| Crystal | Space group | Functional | Formation energy [eV per atom] |
|---|---|---|---|
| RbHf7N8 | R-3m, No. 166 | r2SCAN | -1.75 |
| Ti6InGa | P-6m2, No. 187 | PBEsol | -0.24 |
| PtSiS | Pca21, No. 29 | PBEsol | -0.82 |
| TlSe2 | I4/mcm, No. 140 | r2SCAN | -0.21 |